Simulation summary

compound	symmetry	system	theory	remark	ΔE_sub [eV]
LAO	I4/mcm	point defect Ge_{Al}, 1 out of 8	MACE-MPA-0 (machine-learned potential)	-	4.36
Pb2SSe	R-3m	Sb substituting for Pb, under +1.5% of biaxial strain in the (0001) plane ({111} on the underlying cubic axes), 1 in 14	DFT (PBE)	doubtful: it includes the strain energy of another functional's geometry	0.97